Calculated properties

Crystal	Space group	Case	Method	Remark	Substitutional energy [eV]
Cu3N	Pm-3m	Sb substituting for Cu, 1 in 24	r2SCAN+SOC	doubtful	1.6